Computed values

* trigonal Ga3Fe2Mn4(01-13) surface (space group P-3m1): r²SCAN surface energy per unit area 1.5 J m-2
* tetragonal BiHf(001) surface (space group P4/nmm): r²SCAN+rVV10 surface energy per unit area 0.3 J m-2
* monoclinic NiTi2Si2(10-1) surface (space group C2/m), no spin: r²SCAN surface energy per unit area 2.2 J m-2
* monoclinic Zr5N2(510) surface (space group C2/c): GGA-PBEsol surface energy per unit area 1.9 J m-2
* monoclinic CuHf2As(10-1) surface (space group P21/m): r²SCAN+rVV10 surface energy per unit area 1.7 J m-2
* TiGa15Bi8P8 (space group C2), (021) surface: r²SCAN+rVV10 surface energy per unit area 0.7 J m-2
* orthorhombic GaNi2Y(001) surface (space group Pnma), no spin: r²SCAN+rVV10 surface energy per unit area 1.7 J m-2
* cubic Ir4Ca3Ge4(111) surface (space group I-43m): r²SCAN surface energy per unit area 1.4 J m-2
* trigonal Cu18Sr17LiP18(10-11) surface (space group P3m1): r²SCAN surface energy per unit area 0.9 J m-2
* orthorhombic Y3C(015) surface (space group Immm): r²SCAN+D4 surface energy per unit area 1.1 J m-2
* monoclinic ZrHfO(10-1) surface (space group P21/c): r²SCAN surface energy per unit area 2.0 J m-2
* Ca3Al2TiSi3O13F2 (space group Cc), (111) surface: r²SCAN (remark: may be polar) surface energy per unit area 1.6 J m-2
* monoclinic Zr6Si2O15(021) surface (space group Cm): r²SCAN surface energy per unit area 1.3 J m-2
* orthorhombic CuHf3O(023) surface (space group Cmcm): r²SCAN surface energy per unit area 1.9 J m-2
* orthorhombic triniobium aluminide (Nb3Al) (space group Cmcm), (010)-oriented surface: r²SCAN surface energy per unit area 2.2 J m-2
* triclinic Mo15Y16O48Se(102) surface (space group P-1): r²SCAN+U surface energy per unit area 1.4 J m-2